compound, case, method, remark, intrinsic Ec from the steepest slope of the path (forward) [MV/cm], backward intrinsic coercive field (maximum-slope estimate from the switching path) [MV/cm]
"Hf0.5Zr0.5O2:Gd (Pca2₁, 6.25% cation-site substitution, 1.56% of O sites vacant for charge balance)", "0% biaxially strained (111) film, disorder represented by a single Hf15Zr15Gd2O63 SQS, concerted polarization flip, polar and spacer layers exchanging roles", LDA, the same calculation in r2SCAN+rVV10 missed its lab check; real films switch at far lower fields, 9.8, 6.8